DFT results

## Sc$_2$SbTe (1 1 0) in No. 123, 5.8 Å slab
DFT-r2SCAN results
γ$_{surf}$: 0.43 J m-2

## AuAg (0 0 1) in No. 51, 10.0 Å slab
DFT-HSE06 results
remark: doubtful: it includes the strain energy of another functional's geometry
γ$_{surf}$: 0.78 J m-2

## GaO (0 1 0) in No. 71, 9.9 Å slab
DFT-PBEsol results
γ$_{surf}$: 0.56 J m-2

## body-centered cubic V (0 0 1), 10.4 Å slab
r2SCAN+rVV10 results
remark: doubtful: it includes the strain energy of another functional's geometry
γ$_{surf}$: 2.89 J m-2
expt.: V (bcc, Im-3m): mean surface energy = 2.5 J/m²

## FeZn2 in Cmcm, (001) surface, 4.2 Å film
r2SCAN+rVV10 results
remark: doubtful: it includes the strain energy of another functional's geometry
γ$_{surf}$: 1.57 J m-2

## Gd2CoAl4Ge2 in I4/mmm, (101) surface, 8.0 Å film
DFT-HSE06 results
remark: doubtful: it includes the strain energy of another functional's geometry
γ$_{surf}$: 1.49 J m-2

## Fe$_2$Ni$_3$Cu (1 1 0) in No. 123, 3.5 Å slab
N12 results
remark: doubtful: it includes the strain energy of another functional's geometry
γ$_{surf}$: 2.42 J m-2

## LaAgF4 in P4/mmm, (101) surface, 13.2 Å film
DFT-PBEsol results
γ$_{surf}$: 0.36 J m-2